Computed values

DFT (r2SCAN) run on NbSn2S6 (space group P-3m1, no. 164) finished: calculated E_gap = 0.00 eV
SevenNet-l3i5 (machine-learned potential) run on TaNbP2 (space group Pc, no. 7) finished: mean atomic volume = 16.0 Å³ per atom
DFT (PBE) run on InGa2P3 (space group P3m1, no. 156), -2.4% isotropic strain within the (11-20) plane finished: lowest optical phonon frequency at Γ (imaginary shown as negative) = 53.22 cm-1
Stillinger-Weber (force field) run on Cd6Se3TeS2 (space group P2, no. 3) finished: K0 = 56 GPa
PBEsol+D3(BJ)-ATM run on GeSiC2 (space group P-6m2, no. 187), -0.5% uniaxial deformation along [0001] finished: electron effective mass m* = 0.35 m₀
WC run on Fe2CoNiB2 (space group Fmm2), +2.25% biaxial strain in the (001) plane finished: near-Fermi-level density of states (DOS, window half-width ≈ 0.2 eV) = 1.046 states/eV per atom, spin polarization near the Fermi level = -34.62 %, highest spin moment of any atom = 1.567 Bohr magnetons
DFT (PBEsol) run on LaYAl2O6 (space group R32, no. 155), -2.4% isotropic strain within the (0001) plane finished: strain energy Es = 18.98 meV atom⁻¹, mean in-plane stress σ∥ (positive = tensile) = -12.20 GPa
MACE-MPA-0 (machine-learned potential) run on Cd2SSe (space group R3m) (remark: without LO-TO splitting) finished: ω_max(Γ) = 240 cm-1
DFT (PBEsol) run on Zn2PI (space group P3m1, no. 156) finished: lattice parameter along the a axis = 4.028 Å, cell length c = 7.152 Å, D_calc = 4.769 g/cc, ⟨dNN⟩ = 2.397 Å
PBE+rVV10L run on WReS4 (space group P-6m2, no. 187) finished: mean atomic volume = 18.1 Å³ per atom
DFT (PBE) run on RuCo2 (space group Amm2, no. 38) finished: magnetic moment = 0.65 μB per atom
DFT (PBE) run on InS (space group Pnnm, no. 58), +2.4% isotropic strain within the (100) plane finished: lowest optical phonon frequency at Γ (imaginary shown as negative) = 43.82 cm-1